Simulation summary

Sn3TaS8 (C2/m, no. 12), free-standing 2D crystal, layer count 2 | r2SCAN+D3(BJ) | N(E) within ~0.2 eV of E_F 0.142 states/eV per atom
Sn6AuNi3 (R-3m, no. 166) | DFT (PBEsol) | N(E) within ~0.2 eV of E_F 0.371 states/eV per atom | G_Hill 41.35 GPa | E_VRH 109.1 GPa | C11 152.2 GPa | C12 78.92 GPa | C13 68.92 GPa